Computed values

Formula & Space group & System & Theory & Result \\
\hline
O$_8$Si$_2$SnTi & Pmmm & fixed SnGeSi$_2$O$_8$ cell & HSE & theoretical band gap 3.12 eV \\
bismuth ruthenium oxide (BiRuO$_3$) & R3c & - & SevenNet-l3i5 (machine-learned potential) & shear modulus (Hill average) 39.62 GPa; Young's modulus (Hill average) 108.5 GPa; elastic constant C11 235.4 GPa; elastic constant C12 165.5 GPa; elastic constant C13 113.0 GPa; elastic constant C33 124.8 GPa \\
AuGaIN & R3m & - & rSCAN & density of states within about 0.2 eV of the Fermi level 0.294 states/eV per atom \\
lanthanum hydride (LaH$_2$) & P4$_2$/mnm & - & GGA-PBEsol & density of states within about 0.2 eV of the Fermi level 0.503 states/eV per atom; energy relative to the fluorite structure 261.8 meV/atom \\
Sn4CdSTe4 & R3m & - & SevenNet-0 (machine-learned potential) & volume 30.1 Å³ per atom \\
lead germanide (PbGe$_7$) & Pmm2 & - & r²SCAN & lattice constant a 4.112 Å; lattice constant b 8.262 Å; lattice constant c 5.858 Å; density 5.971 g/cm³; mean distance to the nearest neighbour 2.493 Å; shortest distance from Ge to its first shell of neighbours 2.447 Å \\
intermetallic PtNiAl$_2$ & P4/mmm & sheared by +1.12% between the [010] and [001] axes & optB88-vdW & density of states within about 0.2 eV of the Fermi level 0.383 states/eV per atom; mean Fermi velocity 7.648 10⁵ m/s; energy relative to the unstrained cell 0.465 meV/atom; shear stress 1.006 GPa \\
intermetallic Co$_3$Cu$_2$ & P3m1 & +2% (0001) biaxial strain & GGA-PBE & density of states within about 0.2 eV of the Fermi level 0.845 states/eV per atom; spin polarisation near the Fermi level -60.35 %; largest spin moment on one atom 1.650 μB; mean in-plane stress, positive in tension 6.666 GPa \\